Calculated properties

r²SCAN+rVV10 run on Ag₂SnTe₂S (Cmc2₁, #36) finished: vibrational free energy at 50 K = 20 meV/atom, vibrational free energy at 100 K = 11 meV/atom, vibrational free energy at 200 K = -20 meV/atom, vibrational free energy at 298 K = -63 meV/atom, vibrational free energy at 600 K = -237 meV/atom, vibrational free energy at 1000 K = -527 meV/atom